Simulation summary

Within rev-vdW-DF2, monoclinic NbMo2ReS8 (space group Pm, No. 6) is found to have an average electron effective mass of 0.71 m0.
The (001) surface of LiF (space group Fm-3m) (17.6 Å film) was studied in HSE06+D3(BJ), where its calculated energy gap equals 8.48 eV. Experimentally, bulk LiF (NaCl structure, Fm-3m) has a band gap of 13.6 eV.
Within LDA, the (0001) surface of alpha-quartz SiO2 (space group P3221) (5.5 Å film) (remark: doubtful: it includes the strain energy of another functional's geometry) is found to have a surface energy per unit area of 2.54 J/m^2. In the lab, SiO2 (quartz, P3121) shows a mean surface energy of 0.78 J/m² (powder).
Within WC, the (11-20) surface of rhombohedral InGaPAs (space group R3m, No. 160) (4.0 Å thick layer) is found to have a conduction band minimum below the vacuum level of 3.54 eV.